According to MACE-MPA-0 (machine-learned potential), a neutral vacancy on the Hf sublattice (next to 1 C and 5 N) in Hf3CN2 (I4/mmm, #139) (30-atom host supercell, chemical potentials taken from the elemental phases) has a defect formation energy of 3.2 eV.
At the DFT-LDA level, a neutral vacancy on the Ag sublattice in AgCu2Sn (P21/m, #11) (32-atom host supercell, chemical potentials taken from the elemental phases) shows a defect formation energy of 0.4 eV.
At the DFT (PBE) level, a neutral B interstitial in LaBN2 (P-1, #2) (24-atom host supercell, chemical potentials taken from the elemental phases) (remark: doubtful: it includes the strain energy of another functional's geometry) shows a defect formation energy of 3.8 eV.
At the DFT (PBE) level, a neutral Ge-on-Si antisite (site 5 of 5) in SiGe (Imm2) (30-atom cell, Ge-rich) (remark: doubtful: it includes the strain energy of another functional's geometry) shows a defect formation energy of 0.1 eV.
At the DFT (PBEsol) level, a neutral Te interstitial in YLaSb2Te2 (P4mm, #99) (24-atom host supercell, chemical potentials taken from the elemental phases) (remark: doubtful) shows a defect formation energy of 3.4 eV.
According to DFT (PBE), a neutral vacancy on the Ge sublattice in PbGe (F-43m, #216) (32-atom host supercell, Pb-rich regime) has a defect formation energy of 0.9 eV.
At the DFT (PBE) level, a neutral Te interstitial in ordered WSe1.5Te0.5 (P-3m1, #164) (36-atom host supercell, chemical potentials taken from the elemental phases) (remark: doubtful: it includes the strain energy of another functional's geometry) shows a defect formation energy of 2.7 eV.
According to BLYP, neutral antisite Li on the Na sublattice (site 2 of 2) in ordered Na0.8Li0.2F (R-3m, #166) (30-atom host supercell, chemical potentials taken from the elemental phases) (remark: doubtful: it includes the strain energy of another functional's geometry) has a defect formation energy of -0.5 eV.
At the PBE+D3(BJ) level, a neutral vacancy on the S sublattice (site 2 of 3) in ordered MoS1.5Se0.5 (Pmn21, #31) (24-atom host supercell, chemical potentials taken from the elemental phases) shows a defect formation energy of 3.4 eV.
At the PET-OMat-S (machine-learned potential) level, neutral antisite Mo on the Ga sublattice in A15 Mo3Ga (32-atom host supercell, Ga-rich regime) shows a defect formation energy of 1.0 eV.
At the DFT (PBE) level, neutral antisite Hf on the Ti sublattice (site 2 of 2) in HfZrTi2O8 (I-4, #82) (24-atom host supercell, chemical potentials taken from the elemental phases) (remark: doubtful) shows a defect formation energy of -1.1 eV.
At the PET-OMAD-S (machine-learned potential) level, a neutral vacancy on the In sublattice in Ag6InSn (P4/mmm, #123) (32-atom host supercell, chemical potentials taken from the elemental phases) shows a defect formation energy of 1.2 eV.
According to PET-OMat-S (machine-learned potential), a neutral Se vacancy (next to 3 Mo) in WMoSe4 (P-6m2) (24-atom cell, from the pure elements) (remark: doubtful: it includes the strain energy of another functional's geometry) has a defect formation energy of 2.8 eV.
According to DFT (PBEsol), neutral antisite S on the Se sublattice in ordered ZnS0.75Se0.25 (P3m1, #156) (32-atom host supercell, chemical potentials taken from the elemental phases) (remark: doubtful: it includes the strain energy of another functional's geometry) has a defect formation energy of -0.2 eV.
At the DFT (PBE) level, a neutral vacancy on the S sublattice (site 1 of 3) in WMoS3Te (P3m1, #156) (24-atom host supercell, chemical potentials taken from the elemental phases) (remark: doubtful: it includes the strain energy of another functional's geometry) shows a defect formation energy of 3.1 eV.
According to MACE-MPA-0 (machine-learned potential), a neutral I vacancy in CsI (Fm-3m) (32-atom cell, Cs-rich) has a defect formation energy of -0.3 eV.
According to SevenNet-0 (machine-learned potential), a neutral vacancy on the Ti sublattice (site 1 of 2) in Ti3W3C5 (Cm, #8) (33-atom host supercell, chemical potentials taken from the elemental phases) has a defect formation energy of 5.0 eV.
According to DFT-LDA, a neutral vacancy on the Se sublattice in TiZrS2Se2 (P-3m1, #164) (24-atom host supercell, chemical potentials taken from the elemental phases) (remark: doubtful: it includes the strain energy of another functional's geometry) has a defect formation energy of 3.3 eV.
According to DFT-LDA, a neutral Li interstitial in BN (Fmm2) (24-atom cell, N-rich) (remark: doubtful: it includes the strain energy of another functional's geometry) has a defect formation energy of 1.3 eV.
At the r2SCAN meta-GGA level, a neutral vacancy on the S sublattice (3-fold site) in a sheet of nickel gallium sulfide (28-atom host supercell, chemical potentials taken from the elemental phases) (remark: doubtful: it includes the strain energy of another functional's geometry) shows a defect formation energy of 3.4 eV.
According to MEAM (force field), a neutral Nb vacancy in niobium (Im-3m, #229) (32-atom host supercell, chemical potentials taken from the elemental phases) has a defect formation energy of 2.6 eV. Experiment gives Nb (bcc, Im-3m) a vacancy formation energy of 2.5 eV.
At the PBEsol+D3(BJ) level, a neutral Se-on-Hg antisite in Cd3HgSe4 (R3m) (32-atom cell, from the pure elements) (remark: doubtful: it includes the strain energy of another functional's geometry) shows a defect formation energy of 1.7 eV.
At the SevenNet-l3i5 (machine-learned potential) level, neutral O at an interstitial site in InAl2N3 (P3m1, #156) (36-atom host supercell, chemical potentials taken from the elemental phases) shows a defect formation energy of 0.4 eV.
According to DFT-LDA, a neutral vacancy on the Ga sublattice (3-fold site) in Ga3AsN2 (Cmc21, #36) (36-atom host supercell, chemical potentials taken from the elemental phases) (remark: doubtful: it includes the strain energy of another functional's geometry) has a defect formation energy of 5.3 eV.
According to DFT-LDA, neutral antisite S on the W sublattice in WMoSe2S2 (P-6m2, #187) (24-atom host supercell, chemical potentials taken from the elemental phases) (remark: doubtful: it includes the strain energy of another functional's geometry) has a defect formation energy of 5.1 eV.
At the revTPSS level, neutral Li at an interstitial site in magnesium silicon arsenide (R-3m, #166) (52-atom host supercell, chemical potentials taken from the elemental phases) (remark: doubtful: it includes the strain energy of another functional's geometry) shows a defect formation energy of -0.1 eV.
At the rev-vdW-DF2 level, neutral antisite Mg on the Sn sublattice (site 2 of 2) in MgSn3O4 (Pmm2, #25) (32-atom host supercell, chemical potentials taken from the elemental phases) shows a defect formation energy of -2.0 eV.
According to PET-OMAD-S (machine-learned potential), a neutral Ge vacancy (9-fold site) in Pd4GeSi (P-6) (36-atom cell, from the pure elements) has a defect formation energy of 2.0 eV.
According to MACE-MPA-0+D3(BJ) (machine-learned potential), a neutral Mo interstitial in ordered W0.5Mo0.5S2 (P-6m2, #187) (24-atom host supercell, chemical potentials taken from the elemental phases) has a defect formation energy of 0.8 eV.
According to DFT (PBE), neutral Li at an interstitial site in hafnium oxide (P42/nmc, #137) (24-atom host supercell, O-rich regime) (remark: doubtful: it includes the strain energy of another functional's geometry) has a defect formation energy of 2.6 eV.
According to SevenNet-l3i5 (machine-learned potential), neutral antisite Na on the Nb sublattice in Na2TaNbO6 (R-3, #148) (40-atom host supercell, chemical potentials taken from the elemental phases) has a defect formation energy of 12.1 eV.
At the DFT-LDA level, neutral antisite Se on the Pt sublattice in ZrPtS2Se2 (P3m1, #156) (24-atom host supercell, chemical potentials taken from the elemental phases) (remark: doubtful: it includes the strain energy of another functional's geometry) shows a defect formation energy of 1.6 eV.